When the (010) surface of IrCo (Pnma) (8.4 Å thick film) is calculated with PBEsol, the magnetic moment is 0.7 μB/atom.
When BaSrTiMnSe6 (P3m1) is calculated with LAK, the magnetic moment is 0.3 μB/atom.
When NbWV2S5Te3 (Pm) is calculated with SCAN+rVV10, the magnetic moment is 0.2 μB/atom.
When the (11-20) surface of TbGa2 (P6/mmm) (8.4 Å thick film) is calculated with PBEsol+U+SOC, the magnetic moment is 2.1 μB/atom.
We ran HISS on FeCo4Ni8 (C2/m) and found that its magnetic moment is 1.3 μB/atom.
When the (010) surface of Ti5VRh6 (Immm) (10.3 Å thick film) is calculated with r2SCAN, the magnetic moment is 0.3 μB/atom.
When KNdS2 (R-3m) is calculated with PBEsol+U, the magnetic moment is 0.8 μB/atom.
We ran r2SCAN+rVV10 on Pb2RuBiO6 (P21/c) (remark: not the ground state) and found that its magnetic moment is 0.3 μB/atom.
When the (10-10) surface of PdNi2 (P-3m1) (4.5 Å thick film) is calculated with PBEsol, the magnetic moment is 0.6 μB/atom.
We ran PBEsol on Fe7InN2 (Fm-3m) and found that its magnetic moment is 1.3 μB/atom.
We ran PBEsol on CrCu8 (I4/mmm) and found that its magnetic moment is 0.4 μB/atom.
When the (110) surface of CoPdNi2 (P4/mmm) (5.4 Å thick film) is calculated with HSE06 (remark: doubtful: the run may have ended in a false, metastable or unconverged electronic or spin state), the magnetic moment is 1.0 μB/atom.
When the (110) surface of L21 Zr2TiAl (4.8 Å thick film) is calculated with r2SCAN+D3(BJ)-ATM, the magnetic moment is 1.0 μB/atom.
When the (110) surface of Zr5Fe4Co (P4/mmm) (8.8 Å thick film) is calculated with r2SCAN, the magnetic moment is 0.5 μB/atom.
When the (110) surface of TiMnRhCo (F-43m) (6.3 Å thick film) is calculated with r2SCAN (remark: doubtful), the magnetic moment is 1.2 μB/atom.
When the (100) surface of Mn2CoNi (I-4m2) (7.0 Å thick film) is calculated with PBEsol (remark: doubtful), the magnetic moment is 0.9 μB/atom.